DFT results

crystal & symmetry & system & functional & remark & result \\
\hline
rhombohedral La$_2$Ru$_3$Co & R$\bar{3}$m & - & BEEF-vdW & - & density of electronic states g(E) within roughly 0.2 eV on either side of the Fermi level 1.114 states/eV per atom; spin polarisation in the vicinity of the Fermi level -35.34 %; largest on-site spin moment 1.124 μB \\
tetragonal ScNb$_4$Cu & P4/mmm & at the lattice parameters of ScZr$_4$Cu & r²SCAN & - & density of electronic states g(E) within roughly 0.2 eV on either side of the Fermi level 1.548 states/eV per atom; intraband plasma frequency ω$_p$ (isotropic average) 3.813 eV; Drude ħω_p (ab-plane component) 4.116 eV; Drude ħω_p (c-axis component) 3.122 eV; bulk resistivity × MFP, directional mean 10.33 10⁻¹⁶ Ω m²; basal-plane ρλ 8.579 10⁻¹⁶ Ω m² \\
CaS2 & C2/c & - & AFQMC & - & cohesion energy 4.172 eV/atom \\
tetragonal Sc$_2$PtPd & P4/mmm & - & PET-OMat-S (machine-learned potential) & without LO-TO splitting & highest-frequency Γ mode without LO–TO splitting 268 cm⁻¹ \\